DFT results

InGaZnO4 in the amorphous state, O atom (bonded to 3 In and 1 Zn; 3.53 Å from the defect) at interstitial H (charge -1; as H on metal; nearest metals Zn at 1.7 Å, In at 1.9 Å, Zn at 2.7 Å, In at 2.9 Å and Ga at 3.3 Å) / HSE06 on r2SCAN geometries (remark: such values missed their lab check; a learned potential made the glass; usually not the lowest form at this charge; includes a lasting rearrangement of the glass) / ¹⁷O NMR quadrupolar coupling parameter C_Q: -2.02 MHz
initially bare rutile TiO2(110) surface at HF coverage of 7.8 nm⁻², 1.15 nm² surface cell / r2SCAN+rVV10 (remark: a rebuilt layer, which a real surface needn't reach; sensitive to the slab's thickness) / mean Bader charge before the modification, lifted surface O bonded to 3 H of the added atoms: -1.04 e / ⟨q_Bader⟩ after modification, lifted surface O bonded to 3 added H: -1.21 e
amorphous Al2O3 with 7.2 OH per nm², Br atom (in Br3Si; bonded to Si; one of 3 alike) of reacted SiBr4 (split into Br3HOSi (with OH from the slab, with no bond to the surface) and Br (on Al)), coverage 0.90 per nm² / r2SCAN ΔSCF on r2SCAN+rVV10 geometries (remark: its lab check passed, but had no case like this; one small patch, and a learned potential made the glass; the surface is metastable, as it has a lower form; other products may be lower) / Br 3d5/2 binding energy (referenced to the vacuum level of the adsorbate-free surface, calibrated to one measured line): 75.25 eV
Rh, V_Rh-mediated Pd_Rh diffusion, path: the lowest for long-range travel / PBEsol (remark: a rival form or path lies close; this method missed its lab check) / lowest eigenvalue of the saddle-point elastic dipole tensor relative to the orientation-averaged ground state (positive for lattice expansion): -0.5 eV / intermediate principal component of the activation elastic dipole, saddle point minus orientation-averaged ground state (positive if it expands the crystal): 2.0 eV / largest eigenvalue of ΔPij = Pij(saddle) − ⟨Pij(ground state)⟩ averaged over orientations (positive for lattice expansion): 14.1 eV
reaction MoO2(acac)2* → MoO2(CH3C(O)CHC(CH2)O)(acac)* + H* on Mo(321), acac: acetylacetonate / RPBE//rev-vdW-DF2 / reaction barrier measured from the adsorbed reactant: 0.15 eV / saddle-point energy with respect to the gaseous reactant: -3.12 eV
(101)-oriented α-cristobalite SiO2 with a single-silanol surface concentration of 4.9 × 10¹⁴ cm⁻², N atom (in C9H23HfN3; bonded to 2 C and Hf) of the adsorbed product of the step O-Hf(NEtMe)3* + H → O-Hf(NEtMe)2(NMeCHMe)* + H2 (earlier: Hf(NEtMe)4 binds at O-H and loses NEtMe as HNEtMe), at a coverage of 0.61/nm² / HSE06 ΔSCF on r2SCAN+rVV10 geometries (remark: not checked against measurements; the product may have lower forms) / N 1s core-level shift relative to N bonded to 2 C and one Hf in gas-phase Hf(NEtMe)4: -0.13 eV
solid Pd(C10H5F7NO)2 (C10H5F7NO has SMILES [O-]C(=Cc1ccccn1)C(F)(F)C(F)(F)C(F)(F)F), molecular crystal, space group P21/c, Z = 2 in the primitive cell / rev-vdW-DF2 (remark: this method missed its lab check on differences between like compounds; this functional's sublimation energies depend on the pseudopotentials) / sublimation energy excluding zero-point and thermal contributions: 161.7 kJ mol⁻¹ / enthalpy of sublimation at 298 K, estimated as the static sublimation energy minus 2RT: 156.8 kJ mol⁻¹ / rigid-molecule static sublimation energy (in-crystal molecular geometry): 175.0 kJ mol⁻¹ / negative of the monomer deformation energy in the crystal (−E_def): -13.3 kJ mol⁻¹
elementary step N2H4* → 2NH2* on the Ru(10-15) surface / optB88-vdW//rev-vdW-DF2 (remark: not checked against measurements) / energy of reaction with all species adsorbed separately: -2.46 eV
monoclinic HfO2, Re replacing Hf, total spin moment of 1 μB in the +2 charge state and 2 μB in the +1 charge state / DD-r2SCAN (remark: the host also self-traps holes; such values missed their lab check) / luminescence band width at 0 K for capture of a hole by the defect with charge +1: 0.51 eV
Al-incorporated HfO2/SiO2 on Si(001), Si atom (bonded to 4 O at 1.61 to 1.62 Å; 2.9 Å into the amorphous SiO2 from the SiO2/HfO2 interface nearest the channel's upper face) in a stack / r2SCAN ΔSCF on HSE06 geometries (remark: atoms' shifts narrowly missed their lab check; one small model of the interface; the frozen core made Si's shifts 12% too large in test molecules; includes this model's interface dipole) / Si 2p binding energy shift relative to the average inside the Si layer: 3.58 eV
amorphous phase of In-Ga-Zn-O with 5:1:6 cation stoichiometry, O atom (bonded to 3 In and 1 Zn; 2.53 Å from the defect) at interstitial H (charge -1; as a hydroxyl; nearest metals In at 2.2 Å, Zn at 2.4 Å, Zn at 2.5 Å, In at 2.5 Å and In at 2.9 Å) / LAK on r2SCAN geometries (remark: such values missed their lab check; a learned potential made the glass; metals trap two of the electrons, and in HSE06 such forms are almost never as stable as charge +1; includes a lasting rearrangement of the glass) / ¹⁷O NMR quadrupolar coupling parameter C_Q: 2.48 MHz
Si (Fd-3m), ordered alloy with In on 1 of 16 Si sites, neutral Si15In cell of symmetry F-43m, in shear on (111) along [11-2], other stresses relaxed / r2SCAN / volumetric strain at a shear strain of 42%: -6.9 %
AlMe2Cl adsorbed on GaAs(110), with one OH on each top Ga and one H on each top As, intact molecule, surface coverage 0.74 nm^-2 / r2SCAN+rVV10 (remark: the surface is metastable, as it has a lower form; at best metastable, as a reacted form is lower in r2SCAN+rVV10) / shortest Al(adsorbate)-O(surface) bond length: 1.86 Å / closest H···Cl hydrogen-bonding contact, surface O-H as donor: 2.29 Å / largest Δr(Al–Cl) upon adsorption: 0.090 Å / largest Δr(Al–C) upon adsorption: 0.031 Å
gaseous ScCl3(OH2), name: aquatrichloroscandium / r2SCAN-D4//ωB97X-D3(BJ) (remark: not checked against measurements) / vertical ionization energy: 10.33 eV / IP_ad: 9.97 eV / EA_vert: 0.68 eV / EA_adiab: 0.98 eV / negative-ion vertical detachment energy: 1.71 eV
atomic H adsorbed on TiN(111), with a full layer of O in the places of the next N, and H on one O in three, coverage 1.08 per nm², reacted: H2 (with H from the surface, unbound) / RPBE (remark: not checked against measurements; an idealized termination; other products may be lower) / reaction energy for chemisorption from the gas, with reaction at the surface (negative = exothermic): -2.56 eV
3C-SiC (F-43m), Sb replacing C, charge state +1, free-carrier scattering neglected, defect concentration 1 × 10²⁰ cm⁻³ / PBEsol (partly with r2SCAN force constants) + T-matrix and Boltzmann transport (remark: the same calculation in r2SCAN missed its lab check on dopants that give free carriers) / mean phonon-defect scattering rate at 2 THz (mass perturbation only): 1.6 ns⁻¹ / mean phonon-defect scattering rate at 3 THz (mass perturbation only): 14 ns⁻¹ / mean phonon-defect scattering rate at 4 THz (mass perturbation only): 130 ns⁻¹ / mean phonon-defect scattering rate at 6 THz (mass perturbation only): 210 ns⁻¹ / mean phonon-defect scattering rate at 8 THz (mass perturbation only): 75 ns⁻¹ / mean phonon-defect scattering rate at 12 THz (mass perturbation only): 87 ns⁻¹
In2O3 in the amorphous state, In atom (bonded to 5 O; 2.85 Å from the defect) at interstitial H (charge +1; as a hydroxyl; nearest metals In at 2.6 Å, In at 2.6 Å, In at 2.9 Å, In at 3.0 Å and In at 3.2 Å) / r2SCAN (remark: not checked against measurements; a learned potential made the glass; without the cell's charged background, about 0.2 eV higher per unit of positive charge; with the core hole its sign may differ) / initial-state chemical shift of the In 1s binding energy from its mean in the defect-free film: 0.19 eV / initial-state In 1s core-level binding energy shift relative to the same atom in the defect-free structure: -0.01 eV
wet-etch step in which HCl in water breaks the Al-N bond of the AlN cluster model Al(OH)2(H2O)-NHAl(OH)2(H2O), extra explicit H2O: 3, etchant: 1 mol/L, preassociated, pathway: metal binds incoming ligand first / LC-ωPBE-D3(BJ)/SMD//B3LYP-D4 (remark: this method missed its lab check; the metal has fewer neighbors than in many solids, so may react far more easily than its film; the metal may hold too few waters; ωB97M-V's barriers on metals are below measured ones; forms with a further bridge, which can be much lower, were left out) / ΔG‡ at 25 °C (maximum rise in G from the reactants or any prior minimum): 54.8 kJ mol⁻¹ / log10 of the Eyring rate constant per bond (s⁻¹) at 25 °C and 1 M preassociated etchant: 3.2
isolated neutral Zr–Bi atom pair, lowest electronic state found, unrestricted calculation / scalar-relativistic CCSD(T) (remark: unlike r2SCAN's) / difference between the numbers of majority- and minority-spin electrons at 2 Å: 1
reaction Ni(acac)2* → Ni(CH3C(O)CC(CH3)O)(acac)* + H* on Al/Ni-terminated NiAl(110) precovered with 12.2 Al per nm², 1.64 nm² cell, acac: acetylacetonate / rev-vdW-DF2 (remark: this method missed its lab check on clean surfaces' barriers) / saddle-point energy with respect to the gaseous reactant: -1.95 eV
amorphous indium-gallium oxide (3:1 In:Ga), O atom (bonded to 3 In and 1 Ga; 3.93 Å from the defect) at interstitial H (charge +1; as a hydroxyl; nearest metals In at 2.6 Å, In at 2.6 Å, Ga at 2.8 Å, In at 2.8 Å and In at 3.2 Å) / r2SCAN (remark: such values missed their lab check; a learned potential made the glass; includes a lasting rearrangement of the glass) / ¹⁷O NMR quadrupolar coupling parameter C_Q: 1.86 MHz / asymmetry parameter of the nuclear quadrupole interaction: 0.16
one Au atom on free-standing graphene with a single C vacancy, at 6% biaxial tension, where it lands / r2SCAN+rVV10 (remark: this method missed its lab check) / distance from the sheet's mid-plane: 0.95 Å
wurtzite GaN with 25% Sc on the cation sublattice, (0001) film, εxx = εyy = 0%, single SQS cell (Ga36Sc12N48), single ferroelectric domain / r2SCAN+rVV10 / electronic (clamped-ion) part of the piezoelectric coefficient e33: -0.88 C m⁻² / ion-relaxation contribution to e33: 2.40 C m⁻² / clamped-ion component C33 of the elastic tensor: 383 GPa
gas-phase reaction InH3 → InH + H2 / CCSD(T)//PBE0-D3(BJ) (remark: not checked against measurements) / reaction enthalpy ΔHr at T = 298 K: -0.3 kJ mol⁻¹